Within vdW-DF-cx, Fe₂Co₃PtNi₂ in Cmmm, orthorhombic is found to have a calculated energy gap of 0.0 eV. Within PET-OMat-S (machine-learned potential), ordered Ti₂MnRh₂AuAl₁.₅Ga₀.₅ in Fmm2, orthorhombic is found to have a bulk modulus of 173 GPa. Within hybrid DFT (HSE06), a (101) thin film of Sr₃Co₂O₄Cl₂ (film thickness ~8 Å) is found to have a largest on-site spin moment of 2.517 μ_B. Within r2SCAN+SOC, neutral zirconium on the titanium site (Zr_Ti) (site 1 of 2) in Zr₄Ti₃N₇ in P1̄, triclinic (supercell of 28 atoms) is found to have an electronic DOS in a window of about ±0.4 eV centered on the Fermi energy of 0.367 states/eV per atom. Hf₃NbRh₁₂ in Im3̄m, cubic was studied in TM (remark: doubtful: it includes the strain energy of another functional's geometry), where its E_f equals -0.7 eV per atom. CaMgLa₄Zn₆ in I4/mmm, tetragonal was studied in HSE03, where its electronic DOS in a window of about ±0.4 eV centered on the Fermi energy equals 0.673 states/eV per atom and its max. Γ phonon freq. (computed cell) equals 185.4 cm-1. Within DFT (PBEsol), the (110) surface of CoPt2 in I41/amd (6.7 Å film) is found to have a surface energy per unit area of 2.4 J/m^2. Within SCAN+rVV10, Na₃Bi in P3̄c1, trigonal (remark: doubtful: it includes the strain energy of another functional's geometry) is found to have an E_f of -0.4 eV per atom. Experiment gives Na3Bi (hexagonal, P63/mmc) a formation enthalpy of -45.5 kcal/mol (298 K).